TiNiGe$_{2}$ in Pmn2$_{1}$, #31
functional: DFT-PBEsol
volume per atom: 14.3 Å³ per atom

ZrNi$_{4}$As$_{2}$(001) slab in P4$_{2}$/mnm, #136, t$_{film}$ = 5.6 Å
functional: DFT-PBEsol
mean nearest-neighbour (NN) spacing: 2.358 angstrom
film thickness t from the outermost nuclear positions: 4.028 angstrom
closest atom–atom distance: 2.258 angstrom

V2MoO8 in P2
functional: DFT (r2SCAN)
harmonic mean of the directional hole effective masses: 1.944 m_0

PtNiGe$_{2}$ in Pmc2$_{1}$, #26
functional: DFT-PBE
DOS near E$_{F}$ (about ±0.2 eV): 0.277 states/eV per atom

VW$_{2}$N$_{3}$ in Amm2, #38
functional: DFT (r2SCAN)
lattice parameter along the a axis: 2.797 angstrom
unit-cell edge length b: 2.833 angstrom
unit-cell parameter c: 14.63 angstrom

ordered SnS$_{0.25}$Se$_{1.75}$ in Pm, #6
functional: hybrid DFT (HSE06)
theoretical band gap E$_{g}$: 1.09 eV

Fe$_{3}$CoNi$_{3}$(100) slab in Imm2, #44, t$_{film}$ = 3.7 Å
functional: DFT-PBEsol
surface energy: 2.70 J/m2

LiSbO2 in P4mm, sheet, 1 layer
functional: rVV10
effective mass of electrons: 0.34 m_0

PdNiGe(001) slab in P4/nmm, #129, t$_{film}$ = 6.3 Å
functional: WC
work function: 4.40 eV

TiRuAgAl(110) slab in F-43m, #216, t$_{film}$ = 6.6 Å
functional: DFT-PBE
work function: 4.37 eV

rutile GeO2 in P42/mnm, neutral O vacancy, 24-atom cell, O-rich
functional: MACE-MPA-0 (machine-learned potential)
formation energy: 4.46 eV

C11b Cr2Al in I4/mmm, Sn substituting for Al, 1 in 9
functional: MACE-MPA-0 (machine-learned potential)
energy of substitution: 1.27 eV

MgRuSn$_{4}$ in I4/mcm, #140, substitutional Pt impurity at the Ru site, 1 out of 4
functional: DFT-PBEsol
lattice parameter along the a axis: 6.761 angstrom
unit-cell parameter c: 11.38 angstrom
average of the 10 shortest interatomic distances from the doping site: 2.884 angstrom
volumetric strain based on volume per atom: 2.000 %

In$_{3}$AlGa$_{2}$P$_{5}$As in P1, #1
functional: DFT (LDA)
effective mass of electrons: 0.07 m_0

CoNiSi$_{4}$ in R-3m, #166
functional: DFT-PBE
volume per atom: 13.1 Å³ per atom

FeCo2Ni in P4/mmm
functional: DFT-PBE
remark: doubtful: it includes the strain energy of another functional's geometry
E$_{form}$: -0.02 eV atom⁻¹

Ga$_{3}$Al$_{3}$As$_{3}$Sb$_{2}$P in P31m, #157
functional: MACE-MPA-0+D3(BJ) (machine-learned potential)
volume per atom: 24.1 Å³ per atom

orthorhombic PtSi in Pnma, (001) surface, 11.8 Å film
functional: DFT (r2SCAN)
theoretical band gap E$_{g}$: 0.00 eV
measured: bulk PtSi (B31, Pnma): band gap 0 eV (a metal, no gap)

α-GeTe(11-20) slab in R3m, #160, t$_{film}$ = 16.6 Å
functional: DFT-PBEsol
VBM depth below vacuum: 4.69 eV

AuInO2 in R-3m, (10-10) surface, 4.8 Å film
functional: DFT-PBEsol
DOS near E$_{F}$ (about ±0.2 eV): 0.945 states/eV per atom

ordered In$_{2}$Sc$_{0.5}$Al$_{0.5}$YN$_{4}$ in P3m1, #156
functional: RPBE
harmonic mean of the directional hole effective masses: 0.601 m_0

GaAl$_{2}$Sb$_{3}$ in I-4m2, #119
functional: DFT (r2SCAN)
lattice parameter along the a axis: 4.362 angstrom
unit-cell parameter c: 18.50 angstrom

ordered Sn$_{0.5}$Ge$_{0.5}$S$_{2}$, free-standing 2D crystal
functional: HSE06@PBE
electron affinity χ: 4.25 eV

YSiGeTaO8 in I-4
functional: DFT-PBEsol
ε$_{s}$: 19.5

Bi$_{3}$SbSe$_{2}$Te$_{4}$ in Cm, #8
functional: PET-OMAD-S+D3(BJ) (machine-learned potential)
bulk modulus: 44 GPa

TaMoGe₂Si₂ in Amm2
functional: DFT-PBEsol
DOS near E$_{F}$ (about ±0.4 eV): 0.306 states/eV per atom

CrB-type ScSi in Cmcm, (001) surface, 7.3 Å film
functional: DFT-PBE
DOS near E$_{F}$ (about ±0.2 eV): 0.653 states/eV per atom

ordered Ta$_{0.5}$Nb$_{0.5}$N in Pmm2, #25, substitutional C impurity at the N site (next to 4 Nb and 2 Ta), doped with 25% carbon
functional: DFT-PBE
DOS near E$_{F}$ (about ±0.4 eV): 0.336 states/eV per atom

PbBr$_{2}$, substitutional Sb impurity at the Pb site in a sheet, doped with 25% antimony
functional: hybrid DFT (HSE06)
VBM depth below vacuum: 5.93 eV

WMo$_{2}$ in P-3m1, #164, substitutional Ta impurity at the W site, 1 out of 9
functional: DFT (r2SCAN)
DOS near E$_{F}$ (about ±0.4 eV): 0.505 states/eV per atom

YCl3 in C2/m, sheet, 1 layer
functional: PBE+D3(BJ)
harmonic mean of the directional hole effective masses: 1.602 m_0

SrZn2Ag in P4/mmm
functional: DFT-PBEsol
DOS near E$_{F}$ (about ±0.2 eV): 0.529 states/eV per atom
mean magnitude of the group velocity on the Fermi surface: 5.129 10⁵ m/s